Crystal & Case & Method & Remark & Result \\
\hline
bare tungsten(110) & reaction [C5H7O2]* + MoOF4 → F* + [C5H7O2]MoOF3* at a full inhibitor layer of acetylacetone (enol) (bound by Hacac → C5H7O2* + ½ H2; 2.7 per nm²), 1.48 nm² supercell, gas pressure 10 Pa & transition-state theory on rev-vdW-DF2//r²SCAN+rVV10 & not checked against measurements; an unconfirmed saddle; the adsorbed precursor is ionized, so this holds only at about one per cell; the product can fall back, so it assumes a further step that takes 1 s; with estimated vibrations & log10(r_net / s⁻¹) per site at 250 °C, competing reactions neglected -15.1; log10(r_net / s⁻¹) per site at 400 °C, competing reactions neglected -14.8; log10(r_net / s⁻¹) per site at 550 °C, competing reactions neglected -14.6 \\
amorphous SiO₂ with 4.1 OH/nm² & reaction [C4H6O2]H* + RuO4 → [C4H6O2]ORuO2(OH)* at a full inhibitor layer of butanoic acid (bound by nPrCOOH + OH* → C4H7O2* + H2O; 3.4 per nm²), less one molecule per cell,, 1.45 nm² supercell, gas pressure 10 Pa & transition-state theory on HSE06-D3(BJ)//r²SCAN+rVV10 & not checked against measurements; its electronic state is in doubt; one patch of a glass that a learned potential made; the slab has a lower form; with estimated vibrations & log10(r_net / s⁻¹) per site at 150 °C, competing reactions neglected -5.8; log10(r_net / s⁻¹) per site at 250 °C, competing reactions neglected -4.6; log10(r_net / s⁻¹) per site at 350 °C, competing reactions neglected -3.7 \\